DFT results

Pbcn Hf₀.₅Zr₀.₅O₂ (111) slab in vacuum (5 cation layers), indexed on a 4.9 × 5.7 × 5.2 Å cell, Hf and Zr in alternate planes, at -1.5% biaxial strain, bare / one-shot HSE06 on r²SCAN+rVV10 orbitals and geometries (remark: this method missed its lab check; it may have no barrier to the lower form; only metastable; the k-mesh can miss a band edge) / bulk-referenced ionization potential of the positively polarized surface 8.40 eV / bulk-referenced ionization potential of the negatively polarized surface 8.28 eV